Calculated properties

* Ag2GeS3(010) surface [#14], film 9.7 angstroms in thickness: DFT (PBEsol) E_vac − E_CBM 4.4 eV
* Pb2MgSSe2(010) surface [#44], film 11.8 angstroms in thickness: HSE06 hybrid DFT calculated E_g^dir 1.816 eV
* GaBaBO3F2 [#176], Na substituting for Ba, substituted fraction x = 1/6: HSE06 hybrid DFT calculated largest spacing between adjacent energy levels near the Fermi level 6.717 eV, calculated gap between the highest occupied and lowest unoccupied levels 0.000 eV, total spin moment m_s of the cell 1 μ_B, maximum atom-resolved spin moment 0.099 μ_B
* Hg2MgSTeSe [#1]: HISS calculated VBM–CBM gap 1.2 eV
* ZrHfAsP [#186], Cl substituting for P, substituted fraction x = 1/8: PET-OMAD-S (machine-learned potential) substitution energy 1.7 eV
* Ba2Pt6GaGe (barium platinum gallium germanide) [#166], neutral Ba vacancy, 30 atoms/cell: r2SCAN meta-GGA electronic DOS in a window of about ±0.4 eV centered on the Fermi energy 0.337 states/eV per atom
* 2H-MoS2 [#194], Ga substituting for Mo, substituted fraction x = 1/8: HSE06 hybrid DFT calculated largest spacing between adjacent energy levels near the Fermi level 0.680 eV, calculated gap between the highest occupied and lowest unoccupied levels 0.000 eV
* LuAlSi [Cmcm], (110) surface, 14.7 Å film: optB88-vdW electronic DOS in a window of about ±0.2 eV centered on the Fermi energy 0.417 states/eV per atom